Computed values

| crystal | symmetry | system | theory | remark | result |
|---|---|---|---|---|---|
| 3-atom Zn cluster on TiN(111) terminated by a complete O layer at the positions of the next N layer | - | adsorption only, no surface reaction | r²SCAN+rVV10 | this method missed its lab check; the heaped form may be barely stable, or a saddle; an idealized termination; the flat form isn't level | energy of the heaped or upright form less the flat-lying form 1.12 eV |
| fluorinated bixbyite In2O3(111), with 10.1 F per nm² | - | recoil ejection of F from the surface, primary knock-on atom F in the topmost position, 1 F–In bond to the slab, directed along the normal toward vacuum, 1.78 nm² cell, 0 K | PBEsol on r²SCAN geometries | not checked against measurements | frozen-atom removal energy (to take neutral F far away with every atom frozen) 4.19 eV |
| hexagonal TiB$_{2}$ | P6/mmm, #191 | Os solute, chemical-potential range limited by precipitation of the pure elements or by vacancies forming spontaneously, without other compounds as competing phases | PBEsol on r²SCAN geometries | the same calculation in r2SCAN missed its lab check; may not be converged with the cell's size; this route is in doubt | equilibrium activation energy of diffusion by Ti vacancies, from its most stable site (Ti-rich) 10.85 eV; equilibrium activation energy of diffusion by Ti vacancies, from its most stable site (B-rich) 7.47 eV |
| indium gallium oxide (amorphous, 1 In per 5 Ga) | - | O atom (bonded to 3 Ga; 2.70 Å from the defect) at an O vacancy holding one H (charge -1; as H on metal; the missing O was bonded to 3 Ga; nearest metals Ga at 1.9 Å, Ga at 2.1 Å, Ga at 2.2 Å, Ga at 3.2 Å and Ga at 3.3 Å) | r²SCAN | not checked against measurements; a learned potential made the glass; metals trap two of the electrons, and in HSE06 such forms are almost never as stable as charge +1; without the cell's charged background, about 0.2 eV higher per unit of positive charge; with the core hole its sign may differ | initial-state O 1s binding-energy shift (relative to its element's mean in the defect-free film) -0.10 eV; initial-state O 1s binding-energy shift (relative to the same atom without the defect) 0.19 eV |